MgO (100) with a Co2AlSi2 (01-11) overlayer
functional: r2SCAN+rVV10 with HSE06 band edges
remark: this method failed a lab check: a barrier's change between two metals on one substrate
Schottky barrier Φ_n: 2.74 eV
Schottky barrier Φ_p: 3.95 eV

Sb (0001) on an AlN (11-20) substrate
functional: r2SCAN+rVV10
minimum atom–atom distance between film and substrate: 2.21 Å
interfacial dipole: -0.00804 eV